Computed values

| crystal | symmetry | system | method | remark | result |
|---|---|---|---|---|---|
| CdTe | F-43m | in uniaxial strain normal to (110), lateral lattice held | r2SCAN | on a k-mesh that may miss the band edges; past the first instability in r2SCAN | computed bandgap under a tensile strain of 18% 0.67 eV; computed bandgap under a tensile strain of 21% 0.71 eV; computed bandgap under a tensile strain of 24% 0.79 eV; computed bandgap under a tensile strain of 27% 0.88 eV |
| wurtzite ZnO | P63mc | Pt on Zn's site, neutral, 2 unpaired electrons, Pt relaxed off the site, 1e20 defects/cm³, 300 K, relaxation-time approximation | PBEsol (partly with r2SCAN force constants) + T-matrix and Boltzmann transport | the same calculation in r2SCAN missed its lab check; leaves out scattering by the defect's spin or reorientation; sensitive to a small gap between the defect's levels | cut-off frequency below which phonon modes account for 50% of the lattice heat conduction 2.8 THz; cutoff phonon mean free path for 50% accumulation of κ_lat 33 nm |
| oxygen vacancy with 2 incorporated hydrogen atoms near the interface of monoclinic HfO2(001) on amorphous SiO2 | - | 5.9 Å into the monoclinic HfO2 from interface 1 | r2SCAN | one site in one model; a metastable level in HSE06; its depth differs with its charge; the same calculation in HSE06 missed its lab check | CTL (+2/+1) relative to the m-HfO2 VBM 4.31 eV; CTL (+1/0) relative to the m-HfO2 VBM 2.28 eV; CTL (0/-1) relative to the m-HfO2 VBM 4.57 eV; CTL (-1/-2) relative to the m-HfO2 VBM 4.43 eV |
| amorphous InGaZnO4 of low density (4.75 g/cm³) | - | O atom (neighbours In at 2.08 Å (which has 5 O), In at 2.08 Å (5 O), In at 2.12 Å (5 O)), defect-free, quenched sample 7, 1 eV broadening, energy scale calibrated to ZnO's measured peak | LAK with a full core hole on r2SCAN geometries | such values missed their lab check; a learned potential made the glass | photon energy at which the O K-edge absorption cross section first reaches 0.25 Mb 531.23 eV; centroid energy of the O K-edge absorption spectrum between 528 and 548 eV 538.37 eV; E_peak (O K-edge XAS, peak 1 of 3) 533.0 eV; hν at the 2nd of 3 O K-edge absorption maxima 539.8 eV; position of the 3rd of 3 oxygen K-edge X-ray absorption peaks 544.3 eV |